Simulation summary

compound, symmetry, system, functional, remark, smallest-magnitude principal value of the ¹⁸⁹Os hyperfine tensor [MHz], principal value of A(¹⁸⁹Os) of intermediate magnitude [MHz], principal ¹⁸⁹Os hyperfine coupling constant of largest magnitude [MHz]
wurtzite zinc monoxide, P63mc, "osmium-for-zinc substitution, charge +1, spin 3/2, about Cs symmetry, nucleus: Os with 5 O at 1.96 to 2.25 Å, part of the defect and with the most spin", hybrid DFT (HSE06), "transition-metal guests' couplings missed their lab check; the ground state is unsure; much of the isotropic part may be the PAW potential's error; the PAW potential made test molecules' isotropic parts too large; the orbital term is left out, and may be large; the isotropic part lacks core polarization; in a test radical the isotropic part was over 25% off the all-electron value", 20.6, -41.8, 85.8